| crystal | system | functional | remark | result |
|---|---|---|---|---|
| tetragonal (P42/nmc) HfO2:Ba with Ba at a cation-site fraction of 3.12% and compensating V_O at an O-site fraction of 1.56% | Hf31BaO63 SQS supercell, one configuration, matched to the polar phase's (111) plane at +1% biaxial strain, own lowest-energy orientation | r2SCAN+rVV10 | the tetragonal cell is distorted, and is tetragonal only on average | effective CN of Ba 8.5; average bond length of Ba 2.638 Å; effective CN of Hf 6.8; average bond length of Hf 2.142 Å; effective CN of O 3.4; average bond length of O 2.146 Å |
| O-deficient, Ba-doped monoclinic Hf0.5Zr0.5O2 (P21/c), 6.25% of cation sites holding Ba and 3.12% of O sites empty for charge neutrality | Hf15Zr15Ba2O62 SQS supercell, one configuration, matched to the polar phase's (111) plane at +2% biaxial strain, own lowest-energy orientation | r2SCAN+rVV10 | - | effective CN of Ba 6.3; average bond length of Ba 2.601 Å; effective CN of Hf 6.5; average bond length of Hf 2.121 Å; effective CN of Zr 6.4; average bond length of Zr 2.135 Å |
| polar orthorhombic (Pca21) Hf0.5Zr0.5O2 with Ba on 3.12% of the cation sites and compensating vacancies on 1.56% of the O sites | (001)-oriented film at +1% biaxial strain, single Zr16Hf15BaO63 special quasirandom structure | r2SCAN+rVV10 | - | effective CN of Ba 7.0; average bond length of Ba 2.606 Å; effective CN of Hf 6.6; average bond length of Hf 2.135 Å; effective CN of Zr 6.6; average bond length of Zr 2.150 Å |
| polar orthorhombic (Pca21) ZrO2 with Ba on 3.12% of the cation sites and compensating vacancies on 1.56% of the O sites | clamped to the polar phase's (001) plane at 0% biaxial strain, in its own lowest orientation, one quasi-random Zr31BaO63 cell | r2SCAN+rVV10 | - | effective CN of Ba 7.0; average bond length of Ba 2.600 Å; effective CN of Zr 6.6; average bond length of Zr 2.144 Å; effective CN of O 3.3; average bond length of O 2.143 Å |